DFT results

At the DFT (r2SCAN) level, Ti4Ag3 (space group I4/mmm) shows a root mean square Fermi velocity of 4.63 10⁵ m/s, a plasma frequency along the a axis of 4.03 eV, a Drude plasma frequency for E ∥ b of 4.03 eV and a plasma frequency along the c axis of 4.15 eV.
According to DFT (r2SCAN), OsPtAl2 (001) (space group P4/mmm) has a WF of 4.31 eV.
According to r2SCAN+rVV10, In4AsP3 (110) (space group P-43m) has an E_surf of 0.80 J/m^2.
According to r2SCAN+rVV10, KInP2 (space group P21) has a ΔH_f of -0.46 eV atom⁻¹.
According to DFT (r2SCAN), Zr8ON7 (space group Fm-3m) has an Allen-Dynes logarithmic average frequency ω_ln calculated with the r2SCAN functional of 28.6 meV, a λ_L (clean limit, r2SCAN) of 48 nm, an intrinsic coherence length ξ_0 from r²SCAN of 40 nm, a r2SCAN superconducting gap anisotropy on the Fermi surface of 43 % and a r2SCAN product λ⟨ω²⟩ of EPC constant and mean square phonon frequency of 1084 meV².
According to DFT (r2SCAN), Pt3Tl2Se2 (space group R-3m) has an average volume per atom of 22.6 Å^3/atom.
According to DFT (r2SCAN), Ba2BiCdO6 (space group R-3) has a current spin polarization (I_maj − I_min)/(I_maj + I_min) of 0.00 %, a min. plasma freq. over all directions of 2.42 eV, a free-carrier plasma frequency along the direction where it is highest of 2.65 eV, a product of bulk resistivity and electron mean free path of 25.4 10⁻¹⁶ Ω m², a (ρλ)_min (best transport axis) of 23.2 10⁻¹⁶ Ω m² and a ρ_0λ along the worst transport axis of 26.6 10⁻¹⁶ Ω m².
At the DFT (r2SCAN) level, Ba5Tl3 (space group P63/mcm) shows a highest magnetic moment on any atom of 0.32 Bohr magnetons, a saturation magnetic polarisation J_s of 0.00 T, a magnitude of the spin polarization at the Fermi level of 0.00 % and a lowest energy among non-FM spin configurations, referenced to FM of -33 meV per magnetic atom.
According to r2SCAN+rVV10, SnTe (space group P63mc) has a ΔH_f of -0.09 eV atom⁻¹. In experiments on SnTe (cubic, Fm-3m), the formation enthalpy is -61 kJ/mol.
At the r2SCAN+rVV10 level, KBaHfWO6 (space group F-43m) shows a B_0 of 195 GPa.
According to hybrid DFT (HSE06), 2H-CuScO2 (temperature: 300) has a lattice thermal conductivity along the c axis at 300 K (BTE, HSE06) of 49.37 W/m·K.
According to perturbation theory (r2SCAN), Cd2Si2AsP3 (space group C2) has an electronic dielectric constant supplied to AMSET of 10.0.
At the DFT (r2SCAN) level, Gd2RuN3 (space group Immm) shows a total magnetic moment per atom of 2.23 μB/atom.
At the DFT (r2SCAN) level, Cu3AgP8 (space group P1) shows a total magnetic moment per atom of 0.00 μB/atom.
At the r2SCAN+U level, WSiO4 (space group I41/amd) shows a calculated density of 7.23 g/cm3.
According to DFT (r2SCAN), CuTi2BSe2 (space group P3m1) has a modulus of rigidity of 53 GPa and a Young modulus of 139 GPa.
At the DFT (r2SCAN) level, the (10-11) surface of Ti4GaC3 (space group P63/mmc) shows an E_surf of 2.32 J/m^2.
According to DFT (r2SCAN), the (20-21) surface of Ca9In3O2 (space group P-3m1) has an E_surf of 0.75 J/m^2.
According to r2SCAN+rVV10, NaSnS2 (space group Fd-3m) has a ΔH_f of -0.83 eV atom⁻¹.
According to r2SCANh, of the electrons alone, at long wavelengths, Ca3HgTi4O12 (space group P42212) has a birefringence Δn of 0.046 and a refraction index of 2.315.
According to Boltzmann equation in the hybrid HSE06, LiHf4TiCo5Sb4Te2 (space group P3m1) (temperature: 300) (remark: k-mesh untested) has an average lattice thermal conductivity at 300 K from the Boltzmann transport equation (HSE06) of 3.76 W/m·K, a smallest eigenvalue of the HSE06 κ_l tensor at 300 K of 0.57 W/m·K and a HSE06 anisotropy ratio (max/min) of the lattice thermal conductivity at 300 K of 9.4.
At the DFT (r2SCAN) level, TiC (11-24) (space group P63/mmc) shows an E_surf of 2.42 J/m^2. Experimentally, TiC (Fm-3m) has a mean surface energy of 1.19 J/m² (polycrystal).
According to DFT (r2SCAN), BaAg9 (10-13) (space group P-31m) has an E_surf of 0.78 J/m^2.
At the r2SCAN+rVV10 level, BeNH (space group Pmn21) shows a calculated density of 1.62 g/cm3, an E_hull (compound itself excluded from the hull) of 85 meV atom⁻¹ and a crystal binding energy relative to isolated atoms of 4.50 eV atom⁻¹.